{"formula": "gaseous TiOBr⁻", "case": "triplet, anion of: bromooxotitanium", "xc": "ωB97M-V//ωB97X-D3(BJ)", "remark": "the singlet is spin-contaminated, so the true gap is probably about twice this", "singlet–triplet electronic energy gap (ES − ET) [eV]": 0.13}
{"formula": "amorphous Ga-Zn oxide (Ga:Zn = 1:2)", "case": "interstitial H (charge 0; as H on metal; nearest metals Zn at 1.7 Å, Ga at 1.9 Å, Ga at 2.7 Å, Zn at 2.9 Å and Ga at 2.9 Å)", "xc": "HSE06 on r2SCAN geometries", "remark": "not checked against measurements; a learned potential made the glass; the structure isn't a minimum in HSE06; this form is never the stable one in HSE06", "standard deviation of the full EPR spectrum due to In, Ga and H hyperfine splittings [mT]": 17.9, "standard deviation σ of the entire In, Ga and H hyperfine pattern in ESR after removing the nucleus with the largest contribution [mT]": 6.0, "spin participation ratio (as a fraction of a cell of about 160 atoms)": 0.032}
{"formula": "the aqueous oxidation of the Si-H bond of SiH3-H by H2O2", "case": "3 further explicit waters, etchant at 1 mol/L, one-step oxidation", "xc": "PBE0-D3(BJ)/SMD//B3LYP-D4", "remark": "this method missed its lab check", "Gibbs energy change ΔG for forming the prereaction complex from the separated reactants at 25 °C [kJ mol⁻¹]": 23.6, "free-energy barrier from the separated reactants for formation of the Si–O and H–O bonds with cleavage of the Si–H and O–O bonds at 25 °C [kJ mol⁻¹]": 127.7, "Gibbs energy ΔG of the post-reactive complex relative to the reactants at infinite separation (25 °C) [kJ mol⁻¹]": -400.1}
{"formula": "amorphous InGaZnO4 cooled from the melt at 270 K/ps", "case": "H atom (neighbours Ga at 1.67 Å (which has 4 O), Zn at 1.82 Å (4 O); nearest O at 2.44 and 2.47 Å) at interstitial H (charge -1; as H on metal; nearest metals Ga at 1.7 Å, Zn at 1.8 Å, Zn at 2.6 Å, In at 3.0 Å and Ga at 3.1 Å)", "xc": "r2SCAN", "remark": "such values missed their lab check, which had only other elements; a learned potential made the glass; usually not the lowest form at this charge", "C_Q(²H) [MHz]": 0.067, "ηQ": 0.16}
{"formula": "the aqueous cleavage of the Si-N bond of Si(NHSiH3)2(OH)-NHSiH3 (a cluster model of silicon nitride) by water (helped by F⁻)", "case": "3 further explicit waters, etchant at 1 mol/L, associative path", "xc": "ωB97M-V/C-PCM//B3LYP-D4", "remark": "this method missed its lab check; ωB97M-V's Si-N barriers are far below those from measured etch rates", "Gibbs free energy of activation ΔG‡ at 25 °C for the greatest climb from the reactants or any previously reached minimum [kJ mol⁻¹]": 93.2, "log10 of the pseudo-first-order Eyring rate constant per bond in s⁻¹ at 25 °C and 1 mol/L etchant": -3.5}
{"formula": "amorphous SiO2 with 4.1 F atoms/nm²", "case": "C atom (in C2H6Al; bonded to 3 H and Al; one of 2 alike) of reacted AlMe3 (split into C2H6Al (on F and O) and CH3 (on Si)), coverage 0.69 per nm²", "xc": "r2SCAN ΔSCF on r2SCAN+rVV10 geometries", "remark": "not checked against measurements; one small patch, and a learned potential made the glass; the surface is metastable, as it has a lower form; other products may be lower", "ΔBE(C 1s) vs. C bonded to 3 H and Al in AlMe3(g) [eV]": 0.09, "C 1s BE shift (initial-state only, vs. C bound to 3 H and Al in Me3Al gas) [eV]": 0.54, "final-state (screening) part of the C 1s shift (relative to C bonded to 3 H and Al in gaseous AlMe3) [eV]": -0.45}
{"formula": "CO2 adsorbed on Si(111), with one CH3 on each top Si atom", "case": "coverage 0.87 per nm², intact", "xc": "RPBE-D3//r2SCAN+rVV10", "remark": "not checked against measurements; at best metastable, as a reacted form is lower in r2SCAN+rVV10", "binding energy to the surface (negative if bound) [eV]": -0.14}
{"formula": "corundum (aluminium oxide)", "case": "O_i–C_Al complex, charge +2, spin 1/2, about C1 symmetry, nucleus: Al with 6 O at 1.85 to 1.99 Å, 1.86 Å from the atom with the most spin", "xc": "r2SCAN on HSE06 geometries", "²⁷Al quadrupolar coupling constant [MHz]": 2.84, "Voronoi atomic spin population ρ [electrons]": -0.004}